We ran mBEEF on BaLaCd<sub>2</sub>Zn<sub>2</sub> (P-3m1) and found that its atomic volume is 28.4 A^3/atom.